First-principles data

Compound, Case, Method, Remark, "Hf 4f7/2 binding energy (referenced to the vacuum level of the adsorbate-free surface, calibrated to one measured line) [eV]"
"hydroxylated monoclinic HfO2(-111) surface (2.3 terminal OH/nm², 2.3 bridging OH/nm²)", "surface Hf atom (bonded to 6 O, and to O of the adsorbate; 1.8 Å below the adsorbate-free surface's top heavy atom) beside the adsorbed product of the step (O)2Hf(C5H5)(NMe2)* + H2O → (O)2Hf(C5H5)(OH)* + HNMe2 (earlier: HfCp(NMe2)3 binds at O-H and loses NMe2 as HNMe2, then the grafted group loses NMe2 as HNMe2 to another O-H), areal coverage of 0.76 per square nanometer", HSE06 ΔSCF on r²SCAN+rVV10 geometries, "its lab check passed, but had no case like this; its calibration, in a metal, may not carry over; the product may have lower forms; less sure for a transition metal in a compound", 21.42